- α-Al2O3 [R-3c], N on O's site, charge 0, spin 1/2, about C2 symmetry, nucleus: Al with 5 O at 1.86 to 2.00 Å and 1 N at 1.89 Å, 1.89 Å from the atom with the most spin, mean of 2 alike: PBEsol on HSE06 geometries ²⁷Al quadrupolar coupling constant -5.90 MHz, Voronoi spin population of the atom 0.003 electrons